{"compound": "Si(100)-(2×1), with one OH and one H on each dimer, and every OH on the same side of the row", "system": "C atom (in a molecule with no bond to the surface; bonded to H, 2 C and Hf; one of 5 alike) of intact adsorbed HfCp(NMe2)3, coverage 0.85 per nm²", "method": "r²SCAN on r²SCAN+rVV10 geometries", "remark": "the surface is metastable, as it has a lower form", "Q_Bader of C (ground state) [e]": -0.02, "Bader charge on core-ionised C, counting the hole's positive charge [e]": -1.27, "change in adsorbate Bader electron population from the ground state to the core-hole state (overestimates electron transfer)": 0.07, "initial-state C 1s CLS range over like atoms (max − min) [eV]": 0.18}
{"compound": "hydroxylated (0001) surface of wurtzite ZnO with 5.6 bridging OH groups per nm²", "system": "C atom (bonded to H and 2 C; one of 3 alike) of intact adsorbed pyridine, adsorbed at an areal density of 0.92/nm²", "method": "r²SCAN on r²SCAN+rVV10 geometries", "remark": "the slab has an unscreened polarization field; a bond of the surface opens; less sure, as electrons probably drifted into a level that the hole pulls down", "Bader charge on core-ionised C, counting the hole's positive charge [e]": -1.25, "change in adsorbate Bader electron population from the ground state to the core-hole state (overestimates electron transfer)": 0.26}
{"compound": "Ru(0001) slab with H adatoms in threefold fcc sites at full monolayer coverage", "system": "C atom (in C8H23N2Si; bonded to 3 H and C; 3.9 Å above the adsorbate-free surface's top heavy atom; one of 2 alike) of reacted SiH2(NEt2)2 (turned into C8H23N2Si (with H from the slab, on Ru)), adsorbed at an areal density of 0.63/nm²", "method": "r²SCAN on r²SCAN+rVV10 geometries", "remark": "other products may be lower", "Q_Bader of C (ground state) [e]": 0.00, "initial-state C 1s CLS range over like atoms (max − min) [eV]": 0.32}
{"compound": "hydroxylated m-HfO2(-111) with terminal and bridging OH coverages of 2.3 and 2.3 nm⁻²", "system": "C atom (in C2CoNO3; bonded to O and Co; one of 2 alike) of the adsorbed product of the step Co(CO)3(NO) → Co(CO)2(NO)* + CO, adsorbed at an areal density of 0.76/nm²", "method": "r²SCAN on r²SCAN+rVV10 geometries", "remark": "the product may have lower forms; less sure, as electrons probably drifted into a level that the hole pulls down", "Bader charge on core-ionised C, counting the hole's positive charge [e]": 0.39, "change in adsorbate Bader electron population from the ground state to the core-hole state (overestimates electron transfer)": 0.21}
{"compound": "clean α-Al2O3(0001)", "system": "C atom (in C6H16NSi; bonded to 3 H and C; one of 4 alike) of the adsorbed product of the step SiH3* → SiH2* + H* (earlier: SiH3(NiPr2) dissociates at its bond to NiPr2), adsorbed at an areal density of 0.73/nm²", "method": "r²SCAN on r²SCAN+rVV10 geometries", "remark": "the product may have lower forms", "Q_Bader of C (ground state) [e]": -0.04, "Bader charge on core-ionised C, counting the hole's positive charge [e]": -1.13, "change in adsorbate Bader electron population from the ground state to the core-hole state (overestimates electron transfer)": 0.09, "initial-state C 1s CLS range over like atoms (max − min) [eV]": 0.40}
{"compound": "bare β-Si3N4(10-10)", "system": "C atom (in C3H9Si; bonded to 3 H and Si; C-Si 1.88 Å) of reacted SiMe3Cl (split into C3H9Si (on N) and Cl (on Si)), coverage 0.76 per nm²", "method": "r²SCAN on r²SCAN+rVV10 geometries", "remark": "other products may be lower", "Q_Bader of C (ground state) [e]": -0.67, "Bader charge on core-ionised C, counting the hole's positive charge [e]": -1.39, "change in adsorbate Bader electron population from the ground state to the core-hole state (overestimates electron transfer)": 0.11}
{"compound": "4H-SiC", "space_group": "P63mc", "system": "C on Si's site next to Ge on Si's site, 4H polytype, charge 0, on the Si site with 4 C at 1.89 to 1.90 Å and the Si site with 4 C at 1.88 to 1.89 Å", "method": "r²SCAN", "q_Bader(C) for one atom 3.1 Å from the defect center (higher of 2 distinct values at this distance) [e]": -2.04, "Bader charge on a single Si atom at 3.4 Å from the defect centre [e]": 2.75, "Bader charge on a single C atom at 3.9 Å from the defect centre [e]": -2.75, "average partial charge from Bader analysis of 3 silicon atoms 4.0 Å away from the defect center [e]": 2.74, "Bader charge on a single Si atom at 4.5 Å from the defect centre [e]": 2.74}
{"compound": "(101) face of alpha-cristobalite (SiO2) bearing 4.9 OCH3 groups per square nanometer", "system": "surface C atom (bonded to 3 H, and to N of the adsorbate; 2.1 Å above the adsorbate-free surface's top heavy atom) beside reacted SiMe3(NMe2) (split into C3H9Si (on O) and C3H9N (with CH3 from the slab, with no bond to the surface)), adsorbed at an areal density of 0.61/nm²", "method": "r²SCAN on r²SCAN+rVV10 geometries", "remark": "other products may be lower", "Q_Bader of C (ground state) [e]": 0.53, "Bader charge on core-ionised C, counting the hole's positive charge [e]": -0.75}